DFT results

HSE06 (partly with r2SCAN force constants) + T-matrix and Boltzmann transport run on 4H-silicon carbide, Hf substituting for C, 4H, 1×10²⁰ cm⁻³ of neutral Hf_C(h), relaxed off-center, Hf_i–V_C-like, isotropic average (remark: the same calculation in r2SCAN missed its lab check; from a small supercell, whose images affect the defect strongly) finished: κph at 300 K for a 20 nm phonon-boundary scattering length = 21.3 W m-1 K-1, κph at 300 K for a 100 nm phonon-boundary scattering length = 38.5 W m-1 K-1, κph at 300 K for a 1000 nm phonon-boundary scattering length = 54.8 W m-1 K-1